Simulation summary

DFT (PBEsol) gives a (121)-oriented surface of orthorhombic CaNbO3 a work function Φ of 2.9 eV.
revTPSS gives YPtSb (F-43m) a magnetic moment per atom of 0.0 μ_B/atom.
r2SCAN meta-GGA gives a (011)-oriented surface of pseudobrookite-type Sc2TiO5 a surface energy per unit area of 1.1 J m⁻².
r2SCAN meta-GGA gives Mg3WN4 (I4/mmm) an enthalpy of formation of -0.9 eV/atom.
r2SCAN meta-GGA predicts that Nd2Al3Si (P6/mmm) (remark: 4f moments left out) has a magnetic moment per atom of 0.0 μ_B/atom.
r2SCAN+rVV10 gives a (102)-oriented surface of tetraarsenic trisulfide (Pnma) a surface energy per unit area of 0.2 J m⁻².
r2SCAN+U gives Li2CrF6 (P2_1/c) (remark: the magnetic order is undecided) a site magnetic moment (max.) of 1.64 μ_B, a spontaneous magnetization of 0.25 T and an energetic preference for ferromagnetism over the lowest-lying alternative ordering of 1 meV per magnetic atom.
r2SCAN meta-GGA predicts that Ti2Cr3Pt3 (Pmmm) has a mass density of 11.73 g/cm^3, a signed distance to the hull of all other phases (positive above) of 46 meV atom⁻¹, an E_coh of 5.20 eV/atom and a DOS at the Fermi level of 0.40 per eV per atom.
r2SCAN+D4 predicts that CS2O3F2 (P3_121) has a K0 of 15 GPa.
r2SCAN meta-GGA predicts that Au2RhIn (P4/mmm) has a computed energy gap of 0.0 eV.
r2SCAN+rVV10 gives MgCr2Se4 (Fd-3m) a K0 of 74 GPa.
r2SCAN+U gives SrBiFeTiO6 (R3) a mass density of 6.65 g/cm^3 and a signed distance to the hull of all other phases (positive above) of 21 meV atom⁻¹.
r2SCAN meta-GGA predicts that a (102)-oriented surface of MnFeB2 (Pmc2_1) has a surface energy per unit area of 2.2 J m⁻².
G0W0 with spin-orbit coupling gives InAlSb2 (P-4m2) a computed energy gap of 1.2 eV.
r2SCAN meta-GGA predicts that In4SnO7 (Pmn2_1) has a magnetic moment per atom of 0.0 μ_B/atom.
r2SCAN meta-GGA predicts that a (011)-oriented surface of Zr2Ru5Si3 (Cmc2_1) has a surface energy per unit area of 2.5 J m⁻².
HSE06 hybrid DFT predicts that Bi2FeGaO6 (P1) has a magnetic moment per atom of 0.0 μ_B/atom.
r2SCAN+rVV10 gives Ga4Sb3P (P-43m) a mass density of 5.36 g/cm^3, a signed distance to the hull of all other phases (positive above) of 51 meV atom⁻¹ and an E_coh of 3.24 eV/atom.
r2SCAN meta-GGA gives KSbTeO6 (Imma) a K0 of 125 GPa.
the RPA on formation and cohesion (on r2SCAN's orbitals) predicts that NdRuSi3 (I4mm) has a formation energy from exact exchange plus RPA correlation (EXX+RPA) of -0.60 eV/atom.
r2SCAN meta-GGA gives ScGa(BO3)2 (R-3) a magnetic moment per atom of 0.0 μ_B/atom.
r2SCAN meta-GGA predicts that Ce2Ru2Pb (Cmmm) has a mass density of 10.19 g/cm^3, a signed distance to the hull of all other phases (positive above) of 22 meV atom⁻¹, an E_coh of 5.17 eV/atom and a DOS at the Fermi level of 0.70 per eV per atom.
derived from diffusion Monte Carlo on cohesion (with LDA's fixed nodes) and from the RPA on formation and cohesion (on r2SCAN's orbitals) gives SrCaCl2F2 (P4/nmm) a cohesive-energy deficit in the random-phase approximation (RPA) of 0.19 eV/atom.
G₀W₀@HSE06 with spin-orbit coupling predicts that Cs2ZnTe (Fm-3m) has a signed inversion gap at the G0W0 level (negative when bands are inverted) of 3.37 eV and an energy margin of the topological classification (G0W0) of 3.37 eV.